Calculated properties

C<sub>5</sub>H<sub>9</sub>N<sub>2</sub>NaO<sub>6</sub> (space group P-1) by r2SCAN+rVV10 → electron density of states mass 6.6 m_e, effective density of conduction states at 300 K 4.2e+20 per cm³, distance to the next conduction band 0.14 eV, hole mass 7.2 m_e, hole density of states mass 10 m_e, effective density of valence states at 300 K 7.9e+20 per cm³
NaCa<sub>4</sub>B<sub>3</sub>O<sub>9</sub> (space group Ama2) by r²SCAN → electron density of states mass 0.58 m_e, effective density of conduction states at 300 K 1.1e+19 per cm³, distance to the next conduction band 0.99 eV, hole mass 8.5 m_e, hole density of states mass 9.1 m_e, effective density of valence states at 300 K 6.9e+20 per cm³
Fe(SeO3)F (space group P21/c) by r2SCAN+U → electron effective mass 44.00 electron masses
La2PdPt3Al2 (space group P3m1) by r²SCAN → interband ε2 (3 eV) 12, interband ε2 (5 eV) 6.3
YMgAlGe2 (space group P3m1) by r²SCAN → states at the Fermi level 0.13 per eV per atom
BaHfS3 (space group Pnma) by r²SCAN → distance to the next valence band 0.00 eV
Ru<sub>3</sub>NbTa<sub>2</sub> (space group P4/mmm) by r²SCAN → states at the Fermi level per eV per atom of its element (Ta 5d) 0.44, states at the Fermi level per eV per atom of its element (Nb 4d) 0.79, states at the Fermi level per eV per atom of its element (Ru 4d) 0.49
IrNi<sub>2</sub>Nb (space group P4/mmm) by r²SCAN → resistivity times mean free path along worst axis 28.1 ×10⁻¹⁶ Ω m²
Bi<sub>3</sub>Hf<sub>4</sub>Te (space group Pmmn) by r2SCAN+rVV10 → volume 25.7 Å³ per atom
NpCaRbBr<sub>6</sub> (space group P-31c) by r2SCAN+U → site moments (Np) 3.78 μB
Fe<sub>2</sub>CeSi<sub>2</sub> (space group I4/mmm) by r²SCAN → electrons per atom (filled shells, Ce 5d) 2.6, band centre from the Fermi level (filled shells, Ce 5d) -2.75 eV, electrons per atom (filled shells, Ce 4f) 1.0, band centre from the Fermi level (filled shells, Ce 4f) -0.44 eV, electrons per atom (filled shells, Fe 3d) 6.7, band centre from the Fermi level (filled shells, Fe 3d) -2.72 eV
PtHfMg (space group Pnma) by r²SCAN → absorption of a small sphere in water (400 to 700 nm) 17 μm²/μm³, absorption of a small sphere in water (700 to 1350 nm) 7.3 μm²/μm³
alpha-NbO<sub>2</sub> by GW (G₀W₀@r2SCAN) → theoretical least direct gap 1.39 eV, quasiparticle weight at valence top 0.69, quasiparticle weight at conduction bottom 0.72, theoretical band gap with spin-orbit coupling 1.26 eV, theoretical least direct gap with spin-orbit coupling 1.39 eV; vs expt.: band gap 0.88 eV
Li4NBr (space group R-3m) by r2SCAN shifted to the HSE06 gap → refractive index at 589 nm (across c) 2.03, refractive index at 589 nm (along c) 2.10
Ba<sub>2</sub>YC<sub>2</sub>O<sub>6</sub>F<sub>3</sub> (space group Pbcn) by r²SCAN → electron effective mass 4.00 electron masses
Hf6Rh7Al16 (space group Fm-3m) by r²SCAN → field gradient Vzz (Hf) 20.1 ×10²¹ V/m², field gradient's asymmetry (Hf) 0.00, quadrupole coupling size (Hf) 1634 MHz, highest NQR line (Hf) 350 MHz
SrCoWO6 (space group C2) by HSE → sizes of the largest moments within atomic spheres (Co) 0.98 μB
Na2CuSi4O10 (space group P-1) by r2SCAN+U → largest spin moment within a sphere 0.75 μB
BiNiV2O8 (space group P-3m1) by r2SCAN+U → electrons per atom (filled shells, Bi 6s) 1.6, band centre from the valence band top (filled shells, Bi 6s) -8.49 eV, electrons per atom (filled shells, Bi 6p) 1.1, band centre from the valence band top (filled shells, Bi 6p) -4.43 eV, electrons per atom (filled shells, Ni 3d) 8.1, band centre from the valence band top (filled shells, Ni 3d) -2.94 eV
C<sub>5</sub>H<sub>2</sub>Br<sub>2</sub>S<sub>3</sub> (space group P2<sub>1</sub>/c) by HSE → theoretical band gap 3.75 eV
Pt<sub>2</sub>Mg<sub>3</sub> (space group Immm) by r²SCAN → nearest neighbours (Mg–Pt) 2.60 Å
CaPd2Ag10 (space group Fmmm) by r²SCAN → field gradient Vzz (Ca) -0.62 ×10²¹ V/m², field gradient's asymmetry (Ca) 0.51, quadrupole coupling size (Ca) 0.609 MHz, highest NQR line (Ca) 0.127 MHz, field gradient Vzz (Pd) -4.89 ×10²¹ V/m², field gradient's asymmetry (Pd) 0.76
Al<sub>2</sub>ZnPt<sub>5</sub> (space group Cmmm) by r²SCAN → interband ε2 (3 eV) 17, interband ε2 (5 eV) 7.5
Sc2Mg5Zr (space group Amm2) by r²SCAN → nearest neighbours (Mg–Mg) 3.05 Å, nearest neighbours (Sc–Mg) 3.05 Å, nearest neighbours (Mg–Zr) 3.07 Å
Al<sub>3</sub>Ni<sub>3</sub>Zr<sub>2</sub>Sc (space group Amm2) by r²SCAN → mean Bader charge (Sc) 1.54 e, mean Bader charge (Zr) 1.48 e, mean Bader charge (Ni) -2.38 e, mean Bader charge (Al) 0.89 e
La2I2Cl (space group R-3m) by r2SCAN+rVV10 → states at Fermi level with spin-orbit coupling 0.49 per eV per atom
Pt<sub>2</sub>Ni<sub>3</sub> (space group Fdd2) by r²SCAN → magnetic moment 0.65 μB per atom
InZnY<sub>6</sub> (space group I4/mmm) by r²SCAN → formation energy -0.23 eV per atom
VCu<sub>3</sub>O<sub>4</sub> (space group I-42m) by r2SCAN shifted to the HSE06 gap → refractive index at 589 nm (across c) 3.18, refractive index at 589 nm (along c) 3.27
NbTa<sub>2</sub>Te<sub>2</sub>Se<sub>4</sub> (space group P3m1) by r2SCAN+rVV10 → formation energy -0.77 eV per atom
W<sub>3</sub>ScB<sub>4</sub> (space group Pmm2) by r²SCAN → interband ε2 (0.5 eV) 43, interband ε2 (0.75 eV) 40, interband ε2 (1 eV) 29, interband ε2 (1.25 eV) 30, interband ε2 (1.5 eV) 29, interband ε2 (2 eV) 29
Ag<sub>9</sub>CaSr<sub>2</sub> (space group R-3m) by r²SCAN → absorption of a small sphere in water (400 to 700 nm) 52 μm²/μm³, absorption of a small sphere in water (700 to 1350 nm) 2.7 μm²/μm³